Computed values

## Ca2BiTaO6 in I4/m
MACE-MPA-0 (machine-learned potential) results
lowest optical phonon frequency at Γ (imaginary shown as negative): -190.7 1/cm

## vacancy-ordered double perovskite Rb2PtBr6 in Fm-3m, on the lattice of K2PtBr6
PBE results
lowest optical phonon frequency at Γ (imaginary shown as negative): 17.66 1/cm
birefringence Δn (n$_e$ − n$_o$): 0.000

## W4GeSi7 in Pm
PET-OMat-S (machine-learned potential) results
lowest optical phonon frequency at Γ (imaginary shown as negative): 128.3 1/cm

## Tl$_2$BiSbTe$_4$ in C2/m, monoclinic
PBEsol results
lowest optical phonon frequency at Γ (imaginary shown as negative): 38.88 1/cm

## MgGeN$_2$ in P3m1, trigonal, 8 GPa
PBEsol results
lowest optical phonon frequency at Γ (imaginary shown as negative): 147.7 1/cm

## Ba$_2$TaSnO$_6$ in P4/mmm, tetragonal
SevenNet-0 (machine-learned potential) results
lowest optical phonon frequency at Γ (imaginary shown as negative): 73.06 1/cm

## PdNiGeSi in Pm
MACE-MPA-0 (machine-learned potential) results
lowest optical phonon frequency at Γ (imaginary shown as negative): 98.29 1/cm

## β-tin Si in I4$_1$/amd, tetragonal, -1.2% uniaxial strain parallel to [110]
PBEsol results
lowest optical phonon frequency at Γ (imaginary shown as negative): 132.1 1/cm

## orthorhombic SiS2 in Ibam
rev-vdW-DF2 results
lowest optical phonon frequency at Γ (imaginary shown as negative): 85.19 1/cm

## Li$_2$CaMgAsPO$_8$ in P3, trigonal
MACE-MPA-0 (machine-learned potential) results
lowest optical phonon frequency at Γ (imaginary shown as negative): -103.2 1/cm

## wurtzite ZnTe, -3% uniaxial strain parallel to [0001]
PBE results
lowest optical phonon frequency at Γ (imaginary shown as negative): 38.02 1/cm

## SnGeTe2 in P4/mmm, -1% biaxial strain in the (100) plane
PBEsol results
lowest optical phonon frequency at Γ (imaginary shown as negative): -83.15 1/cm